formula  theory  remark  result
strontium hafnate–PbZrxHf1−xO3 (x = 0.75) heterointerface, coherently strained to (001)-oriented PbZr0.75Hf0.25O3  a dielectric-dependent hybrid + spin-orbit coupling  -  hole barrier from the first layer into the second -1.236 eV; calculated first layer's gap 6.388 eV; calculated second layer's gap 3.499 eV
tetragonal dimolybdenum nitride (100)/cubic zinc sulfide (110) interface  r²SCAN+rVV10 with HSE06 band edges  this method failed a lab check: a barrier's change between two metals on one substrate  electron barrier 1.16 eV; hole barrier 2.24 eV
4H-SiC channel with an amorphous lutetium scandate dielectric  r2SCAN  a learned potential made the glass  insulator density 6.687 g/cm³; insulator's optical permittivity 3.923
antimony(0001)–bixbyite-type scandium oxide (110) interface  r²SCAN+rVV10 with HSE06 band edges  -  electron barrier 3.08 eV
Zr3Ir/AlGaN2(000-1) interface  r2SCAN  -  interface energy -0.75 J/m²
Au2Ga on ZnTe(001)  r2SCAN  -  interface energy 0.43 J/m²
corundum-type chromia(0001)/rhombohedral barium hexafluorostannate (11-20) junction  r²SCAN+rVV10 with HSE06 band edges  -  valence offset (film less substrate) 5.40 eV; conduction offset (film less substrate) 2.19 eV
rhombohedral Ti8C5(01-12)/cubic YPd3(110) interface  r²SCAN+rVV10  -  work of separation 3.56 J/m²; shortest distance across 2.06 Å; contact potential -0.49 eV